Calculated properties

Compound & Space group & Case & Functional & Remark & Result \\
\hline
orthorhombic AgPt$_2$Pd$_2$La & Imm2 & fixed SrPd$_2$Pt$_2$Ag cell & vdW-DF-cx+U & - & DOS within ~0.2 eV of E$_F$ 0.752 states/eV per atom \\
hexagonal Zr$_2$S & P6$_3$/mmc & -0.75% [0001] uniaxial strain & OFR2 & - & DOS within ~0.2 eV of E$_F$ 0.396 states/eV per atom; elastic strain energy 0.727 meV/atom; stress along the uniaxial loading direction (positive for tension) -1.632 GPa \\
hcp tin & P6$_3$/mmc & - & AM05 & - & DOS within ~0.2 eV of E$_F$ 0.491 states/eV per atom; direction-averaged Drude plasma frequency 10.42 eV; in-plane Drude plasma frequency 10.30 eV; c-axis Drude plasma frequency 10.66 eV; orientationally averaged ρλ figure of merit 6.799 10⁻¹⁶ Ω m²; resistivity–mean free path product in the basal plane 6.972 10⁻¹⁶ Ω m² \\
B19 AuTi martensite & - & biaxially strained by +1.5% in the (001) plane, cell otherwise fixed & r2SCAN+SOC & doubtful: the average over energy may be far from the value at the Fermi level itself, and can even change the other way & DOS within ~0.2 eV of E$_F$ 0.751 states/eV per atom \\
monoclinic Al$_2$Zr$_5$ & C2/m & at a pressure of 6 GPa & r2SCAN+rVV10 & - & DOS within ~0.2 eV of E$_F$ 0.822 states/eV per atom \\
cubic SnCuHf & F-43m & fixed HfIrSn cell & optB88-vdW & - & DOS within ~0.2 eV of E$_F$ 0.583 states/eV per atom; Fermi-surface average of v$_F$ 5.064 10⁵ m/s \\
ZrMoC2 & R3m & - & HSE06 & - & DOS within ~0.2 eV of E$_F$ 0.052 states/eV per atom \\
tetragonal Mg$_4$CuIr & P4/mmm & fixed IrCuIn$_4$ cell & HSE06 & - & DOS within ~0.2 eV of E$_F$ 0.294 states/eV per atom \\
orthorhombic ZnPtTi & Cmcm & fixed HfPtZn cell & r2SCAN & - & DOS within ~0.2 eV of E$_F$ 0.604 states/eV per atom; direction-averaged Drude plasma frequency 3.212 eV; orientationally averaged ρλ figure of merit 17.23 10⁻¹⁶ Ω m² \\
BaCoNiAs2 & I-4m2 & on the lattice of BaCoNiP2 & PBEsol & - & DOS within ~0.2 eV of E$_F$ 0.853 states/eV per atom; spin polarisation in the vicinity of the Fermi level -8.73 %; maximum spin magnetic moment on a single atom 0.564 μ_B \\
VRuCoSi3 & R3m & -2% biaxial strain in the (0001) plane & r2SCAN+rVV10 & - & DOS within ~0.2 eV of E$_F$ 0.508 states/eV per atom; elastic strain energy 11.56 meV/atom; mean in-plane stress σ$_∥$ (positive = tensile) -6.992 GPa \\
hexagonal GaSrSi & P-6m2 & - & r2SCAN & - & DOS within ~0.2 eV of E$_F$ 0.334 states/eV per atom; Fermi-surface average of v$_F$ 6.530 10⁵ m/s; direction-averaged Drude plasma frequency 4.108 eV; in-plane Drude plasma frequency 4.549 eV; c-axis Drude plasma frequency 3.040 eV; orientationally averaged ρλ figure of merit 20.35 10⁻¹⁶ Ω m² \\